Q: What does PBEsol give for LiMg2AlO4 in I-42m?
A: The calculated band gap is 4.08 eV.

Task: estimate the GW (G₀W₀@r²SCAN) result for GeTiO$_4$ in #9 (biaxial ε$_∥$ = +1%, (100) plane) (remark: doubtful: the step to a band edge, which was taken from another method's bands, may not hold here).
Answer: calculated smallest direct gap 7.024 eV

Q: What does r2SCAN give for KAgZn3O4 in Cm (+0.8% biaxial strain in the (010) plane)?
A: The lowest optical phonon at the zone centre (negative if imaginary) is -43.27 cm⁻¹.

Task: estimate the PBEsol result for ScAsSe in #139.
Answer: formation energy -1.27 eV/atom

Q: What does BEEF-vdW give for AuAsS2 in Pm (remark: doubtful)?
A: The hole mass (harmonic mean over directions) is 1.095 m_e.

Task: estimate the r2SCAN result for β-WB in Cmcm (+0.5% uniaxial strain along [001]) (remark: without LO-TO splitting).
Answer: highest zone-center phonon frequency 660 cm-1

Q: What does r2SCAN give for In2Al3PAs4 in I-4m2 (at 6 GPa)?
A: The volume is 22.7 Å³/atom.

Q: What does r2SCAN give for Co$_2$NiAl$_3$ in #123 (fixed Co$_2$PtAl$_3$ cell)?
A: The lowest optical phonon at the zone centre (negative if imaginary) is 130.8 cm⁻¹.